First-principles data

Calculations on bismuth incorporated on the tin sublattice in ordered Sn0.125Si0.375Ge0.5 in P3m1, no. 156 (on 1 of 4 sublattice sites) with PBEsol yield a lattice constant a of 4.024 Å, a lattice constant c of 13.25 Å, a mean distance from the doped site to its 4 nearest neighbours of 2.677 Å and a change in volume per atom of 0.786 %.
Calculations on TaNb2CN2 in Imm2, no. 44 with PBEsol yield a lattice constant a of 3.102 Å, a lattice constant b of 4.380 Å, a lattice constant c of 9.471 Å, a density of 10.50 g/cm³, a mean distance to the nearest neighbour of 2.165 Å and a shortest distance between two atoms of 2.131 Å.
Calculations on Fe2CoNi in Pmma, no. 51 with PBEsol yield a lattice constant a of 4.958 Å, a lattice constant b of 3.487 Å, a lattice constant c of 9.932 Å, a density of 8.872 g/cm³, a mean distance to the nearest neighbour of 2.466 Å and a mean distance from Ni to its 12 nearest neighbours of 2.476 Å.
With rev-vdW-DF2, we obtain for indium incorporated on the lead sublattice (next to 2 S and 4 Se) in ordered PbS0.5Se0.5 in P4mm, no. 99 (on 1 of 16 sublattice sites) a lattice constant a of 4.276 Å, a lattice constant c of 6.079 Å, a mean distance from the doped site to its 6 nearest neighbours of 2.973 Å and a change in volume per atom of -0.666 %.
Calculations on ZrPtSi2 in Pmma, no. 51 with LDA yield a lattice constant a of 7.335 Å, a lattice constant b of 3.636 Å, a lattice constant c of 4.762 Å, a density of 8.955 g/cm³, a mean distance to the nearest neighbour of 2.552 Å and a mean distance from Si to its 8 nearest neighbours of 2.639 Å.
Calculations on CdZnSn2Sb4 in I-4 with PBE yield a lattice constant a of 6.522 Å and a lattice constant c of 12.95 Å.
Calculations on R8 Ge with PBEsol yield a lattice constant a of 9.862 Å, a lattice constant c of 5.863 Å, a density of 5.862 g/cm³, a mean distance to the nearest neighbour of 2.484 Å and a shortest distance between two atoms other than H of 2.484 Å. When Ge (Fd-3m) is measured, the density is 5.327 g/cm³ (298 K, given as specific gravity).
Calculations on Ge3SiO8 in C2/m with r2SCAN yield a lattice constant a of 8.695 Å, a lattice constant b of 5.644 Å and a lattice constant c of 4.357 Å.